Calculated properties

Q: What does r²SCAN-D4/SMD//B3LYP-D4 with no outer waters and a literature proton hydration energy give for the dissociation of aqueous [CrCl3(H2O)3] into H⁺ and [CrCl3(OH)(H2O)2]⁻ (remark: the same calculation in ωB97M-V/SMD missed its lab check; the method's mean absolute error on like measurements is 4.0 log units)?
A: The negative base-10 logarithm of the acid dissociation constant at 25 °C is 6.4.

Q: What does DFT-r2SCAN give for near-interface N vacancy in Al2O3/Al0.25Ga0.75N(0001) (Ga-face (0001) Al0.25Ga0.75N/Al2O3 interface 1, 4.0 Å on the Al0.25Ga0.75N side, bonded to 2 Al + 2 Ga) (remark: one site in one model; the same calculation in HSE06 missed its lab check)?
A: The effective correlation energy U_eff at charge state +2 is 0.07 eV, the effective correlation energy U_eff at charge state +1 is 2.58 eV, the effective correlation energy U_eff at charge state 0 is 0.35 eV and the effective correlation energy U_eff at charge state -1 is 0.71 eV.

Q: What does DD-RSH-CAM give for a rhenium-on-tantalum substitution in B-Ta2O5 (remark: spin-orbit coupling matters here, and is left out; less sure for a partly filled d or f shell)?
A: The (2+/+) level relative to the valence band maximum is 2.85 eV and the (2+/+) level's depth below the conduction band minimum is 2.81 eV.

Task: estimate the HSE06 on r²SCAN+rVV10 geometries result for wurtzite GaN with La on 16.7% of the cation sites ((0001) film at -1% biaxial strain, one quasi-random Ga40La8N48 cell, lowest unconstrained path found for polarization reversal in 48 formula units) (remark: not checked against measurements).
Answer: ferroelectric switching energy barrier 70.0 meV per formula unit

Task: estimate the DFT-r2SCAN result for a freestanding (111) thin film (t = 3.1 nm) of Cu (space group Fm-3m, No. 225) (slab of 15 atomic layers, ordered N adlayer (9 atoms/nm²) on the top surface, 300 K, transport along [1-21]) (remark: not checked against measurements; the adsorbed layer is unstable against desorbing as molecules).
Answer: Sharvin conductance per unit width with EF shifted by -0.2 eV 37.0 G₀/nm, Sharvin conductance per unit width with EF shifted by -0.1 eV 37.3 G₀/nm, Sharvin conductance per unit width with EF shifted by +0.1 eV 35.9 G₀/nm and Sharvin conductance per unit width with EF shifted by +0.2 eV 33.9 G₀/nm

Q: What does r²SCAN+rVV10 give for the reaction Si-O + NH3 → Si-NH2 + H-O of one molecule with one Si-O bond in SiO2 (amorphous) (for one representative 1.61 Å Si–O bond, attacked Si coordinated by 4 O, leaving O by 2 Si, Si–O–Si angle 158°) (remark: this method missed its lab check on reaction energies; a learned potential made the glass)?
A: The Gibbs energy of reaction ΔrG (25 °C, all partial pressures 1 bar) is 1.51 eV, the Gibbs energy of reaction ΔrG (400 °C, all partial pressures 1 bar) is 2.12 eV and the Gibbs energy of reaction ΔrG (900 °C, all partial pressures 1 bar) is 2.88 eV.

Q: What does optB88-vdW//rev-vdW-DF2 give for CCHC(CHC)CHC adsorbed on Co(0001) (remark: the same calculation in rev-vdW-DF2 missed its lab check)?
A: The formation energy referenced to gas-phase CH4 and H2 is 8.50 eV.

Q: What does PBE0-D3(BJ)/SMD//B3LYP-D4 with no outer waters give for the complexation reaction [Ru(H2O)6]³⁺ + C2H2O2S²⁻ = [Ru(C2H2O2S)(H2O)4]⁺ + 2 H2O in water (ligand, in any protonation state: thioglycolate) (remark: the same calculation in ωB97M-V/SMD missed its lab check; the method's mean absolute error on like measurements is 8.8 log units)?
A: The lg K for complex formation at 25 °C is 52.0.

Q: What does r²SCAN+rVV10//rev-vdW-DF2 give for cyclo[C(C(CH2)(CH3))CHCHC(CH3)CHCH] adsorbed on Ru(10-15) (remark: the same calculation in rev-vdW-DF2 missed its lab check on binding energies)?
A: The harmonic Gibbs free energy of adsorption at 10 Pa and 200 °C is -3.04 eV, the harmonic Gibbs free energy of adsorption at 10 Pa and 300 °C is -2.71 eV and the harmonic Gibbs free energy of adsorption at 10 Pa and 400 °C is -2.40 eV.

Q: What does scalar-relativistic PBE0 give for an isolated pair of neutral Se and Rb atoms (lowest electronic state found, relative to the separate atoms) (remark: not checked against measurements)?
A: The pair interaction energy at an interatomic distance of 1.3 Å is 50.36 eV, the pair interaction energy at an interatomic distance of 1.4 Å is 34.06 eV, the pair interaction energy at an interatomic distance of 1.5 Å is 23.23 eV, the pair interaction energy at an interatomic distance of 1.6 Å is 15.99 eV, the pair interaction energy at an interatomic distance of 1.8 Å is 7.052 eV and the pair interaction energy at an interatomic distance of 2 Å is 2.331 eV.

Task: estimate the LAK ΔSCF on r²SCAN geometries result for an O atom (bonded to 3 Ti at 2.09 to 2.40 Å and 2 Zr at 2.21 to 2.28 Å; 1.4 Å outside the electrode's outer plane that the polarization points away from) in a stack of TiN(111)/o-Hf0.5Zr0.5O2/TiN(111) capacitor with 5.6 excess O atoms/nm² (remark: atoms' shifts narrowly missed their lab check; one small model of the interface; the oxide has a head-to-head domain wall; the oxide's binding energies are probably too high).
Answer: O 1s binding energy relative to the Fermi level, calibrated to one measured line 531.30 eV

Q: What does DFT-r2SCAN give for a chlorine-on-oxygen substitution in bixbyite In2O3 (charge state +1)?
A: The O Bader charge (one atom, 4.5 Å from the defect center) is -1.28 e.